Calculated properties

Calculations on the gas-phase abstraction Ir(MeCp)(chd) + NH2 → Ir(cyclo[CH2CHCHCHCHCH])(MeCp) + NH3 (chd: 1,3-cyclohexadiene) with PW6B95-D3(BJ)//ωB97X-D3(BJ) (remark: the same calculation in ωB97M-V missed its lab check on activation energies) yield an enthalpy of the doublet transition state relative to the separated reactants at 298 K of 4.8 kJ/mol. Calculations on the aqueous conversion of [Cu(CN)(H2O)4]⁺ (square pyramidal, doublet, ligand bound by 1 C) to [Cu(CN)(H2O)5]⁺ (octahedral, doublet, ligand bound by 1 C) (balanced by liquid water; ligand, in any protonation state: cyanide) with ωB97M-V/SMD//B3LYP-D4 with no outer waters (remark: not checked against measurements) yield a standard Gibbs energy change at 25 °C of 1.7 kJ/mol. Calculations on the Σ7 (0001) twist grain boundary in hcp Ru with r2SCAN meta-GGA yield a radius of the largest empty sphere, measured to the nearest atom center of 1.98 Å. With harmonic transition-state theory on r²SCAN+rVV10//rev-vdW-DF2, we obtain for the reaction Mo(acac)* + O* → Mo(CH3C(O)CC(CH3)O)* + OH* on Mo(110) (acac: acetylacetonate) (remark: the same calculation in rev-vdW-DF2 missed its lab check on barriers; the barrier may be far too high, as the path may not begin at the reactant's lowest pose) a log₁₀(k1/s⁻¹), forward step, per site with θ = 1 for each adsorbed reactant, T = 200 °C of -4.5, a log₁₀(k1/s⁻¹), forward step, per site with θ = 1 for each adsorbed reactant, T = 300 °C of -1.4, a log₁₀(k1/s⁻¹), forward step, per site with θ = 1 for each adsorbed reactant, T = 400 °C of 0.7 and a lg(k_rev/s⁻¹) at 300 °C, site-normalised, unit coverages of 4.8. Calculations on the initial intermediate in the scission of the Si-N bond of Si(NH₂)₂(OH)-N(SiH₃)₂, a molecular model of silicon nitride, by H₃PO₄(aq) (3 further explicit waters, etchant at 1 mol/L, associative path; at this point: adduct) with ωB97M-V/SMD//B3LYP-D4 yield a Si–N(leaving group) Wiberg bond index of 0.70, a partial charge on the central Si from IAO population analysis of 1.75 e and an IAO partial charge of the leaving nitrogen atom of -1.34 e. Calculations on a B–Co defect pair (B_Si–Coᵢ) in Si (charge 0, spin 1, about C3v symmetry, nucleus: Si with 4 Si at 2.35 to 2.36 Å, 4.54 Å from the atom with the most spin, mean of 3 alike) with PBEsol on HSE06 geometries yield an integrated spin magnetization in the atom's Voronoi volume of 0.009 electrons. With PBEsol on r²SCAN geometries, we obtain for glide on (111) with slip vector 1/2[11̄0] in cubic ZnTe [F4̄3m] (shuffle-type slip, 10×10²⁰ e⁻/cm³ of free carriers) (remark: not checked against measurements) an unstable SFE with out-of-plane relaxation only of 495 mJ/m². With transition-state theory on rev-vdW-DF2//r²SCAN+rVV10, we obtain for the reaction N-H* + Ru(EtCp)2 → N-Ru(EtCp)* + EtCpH (Ru(EtCp)2 = bis(ethylcyclopentadienyl)ruthenium) at a full inhibitor layer of butanoic acid (bound by nPrCOOH + NH2* → C4H7O2* + NH3; 4.3 per nm²) on a-Si₃N₄ surface bearing 4.3 NH₂ groups and 4.3 NH groups per nm² (1.16 nm² periodic slab, gas held at 10 Pa) (remark: not checked against measurements; from a constrained structure, not a true saddle; its edge-sharing tetrahedra may be unusually reactive; one patch of a glass that a learned potential made; the slab has a lower form; with estimated vibrations) an Arrhenius activation energy Ea with the adsorbed state as initial state, T = 250 °C of 6.19 eV, a log k (base 10, k in s⁻¹) for the surface reaction from the adsorbed state at 250 °C of -46.7 and a base-10 logarithm of the reactive sticking coefficient, 250 °C of -58.9. Calculations on an isolated slab of 4 cation layers cleaved from bulk rutile GeO₂ (P42/mnm) along the (101) plane (before adsorption) with r²SCAN+rVV10 (remark: not checked against measurements) yield a CN_eff (cation layer 1 from the surface, two-face average) of 4.1 and a CN_eff (cation layer 2 from the surface, two-face average) of 6.0. Calculations on the ISF lying in the (111) plane of cubic AlAs [F4̄3m] (ε⊥ = +3% (tension positive), energies as enthalpies at the resulting constant normal stress) with PBEsol on r²SCAN geometries yield an electron potential energy discontinuity at the fault, positive if higher on the cation-face side of 0.035 eV. Calculations on a neutral C vacancy in MoC [P-6m2] (removed C referred to the pure element) with RPBE on rescaled r²SCAN geometries (remark: not checked against measurements) yield a formation enthalpy of 1.83 eV. With PBEsol on HSE06 geometries, we obtain for Cu on C's site in C [Fd-3m] (charge 0, spin 3/2, about Td symmetry, nucleus: Cu with 4 C at 1.79 Å, part of the defect and with the most spin) (remark: transition-metal guests' couplings missed their lab check; much of the isotropic part may be the PAW potential's error; the orbital term is left out, and may be large) a copper-63 isotropic hyperfine parameter of -72.8 MHz. Calculations on the reaction OH* + BuSH → SBu* + H2O (BuSH = butanethiol) on hexagonal La₂O₃(0001) surface with a hydroxyl density of 10.0 OH/nm² (1.20 nm² periodic slab, gas held at 10 Pa) with transition-state theory on ωB97M-V//r²SCAN+rVV10 (remark: r2SCAN+rVV10 missed its lab check on sticking probabilities; an upper limit; no saddle was found; the slab has a lower form; the surface has many forms, and lower ones may exist) yield a base-10 logarithm of the reactive sticking coefficient, 250 °C of -0.1. With ωB97M-V/SMD//B3LYP-D4 with 12 explicit outer waters, we obtain for the aqueous equilibrium [MoO2(H3SiO4)(OH)(H2O)2] + H4SiO4 ⇌ [MoO2(H3SiO4)2(H2O)2] + H2O (ligand, in any protonation state: silicate) (remark: not checked against measurements, and ωB97M-V/SMD's mean absolute error on binding constants is 1.8 log units) a logarithm of the equilibrium constant (log_10 K) at 25 °C of -0.3 and a standard Gibbs free energy change for the reaction at 25 °C of 1.6 kJ/mol. Calculations on cyclo[C(CH2CH3)CH2CH2CHCH] adsorbed on Co(0001) with rev-vdW-DF2 (remark: this method missed its lab check) yield a formation energy relative to CH₄(g) and H₂(g) of 5.15 eV. Calculations on C at the Σ3 (112)[1-10] symmetric tilt grain boundary in fcc Cu (one solute atom per 0.63 nm²) with r2SCAN meta-GGA (remark: only its sign was checked against measurements) yield a free-surface minus interface segregation energy per solute atom (Rice-Wang, negative = embrittling), with the most stable site on either fracture surface of -0.19 eV and a Δ(2γ_int), solute at its most stable site on either fracture surface of -0.05 J/m2. Calculations on a zero-bias junction of w-Al₀.₇₅Sc₀.₂₅N(0001) with C-terminated TaC(111) on both sides (ordered-alloy slab of 8 cation planes, minority cations forming zigzag chains, NaCl-structure TaC strained to fit the slab, abrupt single-domain approximation, interface where the polarization points out of the slab) with r²SCAN+rVV10 (remark: not checked against measurements) yield a distance between the film's outermost cation plane and the first electrode plane of 2.08 Å, a first-layer buckling of the electrode of 0.09 Å, a net Bader charge on the half of the electrode adjacent to the interface of -6.07 e/nm², an average Bader charge of the film's outermost N atoms of -2.24 e and a signed distance from the film's outermost cation plane to its outermost nitrogen atom (outward positive) of -0.52 Å. Calculations on Gd-doped polar orthorhombic Hf₀.₅Zr₀.₅O₂ (Pca2₁) with Gd on 6.25% of cation sites and charge-compensating vacancies on 1.56% of O sites ((111) layer under equibiaxial strain of -1%, one Hf₁₅Zr₁₅Gd₂O₆₃ special quasi-random cell, domain-wall-free polarization reversal through the tetragonal phase) with DFT (PBEsol) (remark: not checked against measurements; the tetragonal structure is distorted) yield a ΔEsw (switching barrier) of 49.5 meV per formula unit, an end-point energy difference of the switching path (final minus initial) at fixed dopant arrangement of 22.5 meV per formula unit and a ferroelectric polarization Ps along c, half of the total reversal 2P_s of 50.9 μC/cm2. Calculations on the asymmetric Σ17 (1 5̄ 5)/(7̄ 1̄ 1) boundary between fluorite CoSi₂ grains misoriented by 61.9° with oxygen in interstitial boundary sites (site ranked 1 of 77 by stability with a machine-learned interatomic potential (1 = most stable), 0.99 solute atoms/nm²) with r2SCAN meta-GGA (remark: not checked against measurements; may depend on the cell's size) yield a segregation energy relative to the most stable site in bulk CoSi₂ (negative if bound) of -1.46 eV. With HSE06 on r²SCAN+rVV10 geometries, we obtain for ZrO₂ + 6.25 at.% Sb (cation basis), orthorhombic Pbca, antipolar, with 1.56% of O sites empty to balance the dopant charge (stress-free, Zr₃₀Sb₂O₆₃ SQS supercell, one configuration) (remark: not checked against measurements) a theoretical band gap (counting any defect levels) of 3.07 eV. Calculations on a free pair of neutral chlorine and bismuth atoms (lowest-energy electronic solution found, vs. two non-interacting atoms) with scalar-relativistic MP2 (remark: not checked against measurements) yield an interatomic potential at 0.9 Å of 270.3 eV. Calculations on the gas-phase dissociative ionization e⁻ + AlMe2(StBu) → AlMe(StBu)⁺ + CH3 + 2 e⁻ with r²SCAN-D4//ωB97X-D3(BJ) (remark: not checked against measurements) yield a thermochemical onset at 0 K of 9.26 eV. With r²SCAN on r²SCAN+rVV10 geometries, we obtain for the reaction Si-CH3 + H2S → Si-SH + CH4 of one molecule with one Si-CH3 bond in low-k organosilicate glass (SiCOH) with a 2:3 CH3:Si ratio (Si₂₇C₁₈O₄₅H₅₄ supercell) (single typical site: bond length 1.85 Å, Si under attack with 3 O and 1 C neighbors, departing C with 3 H and 1 Si neighbors and angles to the bond of 108°, 112° and 113°) (remark: barely checked against measurements; the glass is a bond-switching model; probably about 0.2 eV too low, to judge by coupled cluster on molecules) a transition state energy ETS (referenced to the free gas and pristine glass) of 2.60 eV and a ΔE‡ relative to the molecule's lowest minimum beside the bond of 2.64 eV. With LC-ωPBE-D3(BJ)/SMD//B3LYP-D4, we obtain for the aqueous cleavage of the Ga-P bond of Ga(OH)2(H2O)-PH2 (a cluster model of GaP) by HF (4 further explicit waters, etchant at 1 mol/L, an alternative to the lowest path found, a path on which the metal first binds the new group) (remark: this method missed its lab check; the metal has fewer neighbors than in many solids, so may react far more easily than its film; the metal may hold too few waters; ωB97M-V's barriers on metals are below measured ones) a largest free energy barrier at 25 °C measured from the reactants or any preceding minimum of 62.3 kJ/mol.